First-principles data

compound & symmetry & system & method & cell volume per atom [A^3/atom] \\
\hline
ScAlIn & F-43m & - & r2SCAN & 22.9 \\
ordered Zr$_{0.5}$Ti$_{0.5}$S$_{3}$ & Pm & - & optB86b-vdW & 19.6 \\
PbGe2SSeTe & I4mm & - & r2SCANh+SOC & 26.0 \\
HHgCl$_{3}$ & P-1 & - & PET-MAD-S 1.6+D3(BJ) (machine-learned potential) & 24.7 \\
AgCd$_{3}$Nb$_{3}$Ta$_{3}$ & Amm2 & - & WC & 18.4 \\
Au2Ga2Te3Se & C2 & -2.4% biaxial strain in the (001) plane & r2SCAN+D3(BJ) & 27.5 \\
Ga$_{2}$AuAg$_{3}$La$_{2}$Mg$_{2}$ & C2 & - & HSE06 & 22.5 \\
PbK$_{2}$F$_{2}$Cl$_{2}$ & I4/mmm & - & HSE06 & 27.3 \\